Simulation summary

Cs2BiF6 in Fm-3m, (111) surface, 5.4 Å film
functional: DFT-LDA
work function: 5.84 eV

Rb$_{2}$KOCl in Cmcm, (110) slab, d$_{slab}$ = 3.9 Å
functional: optPBE-vdW
ionization potential: 2.31 eV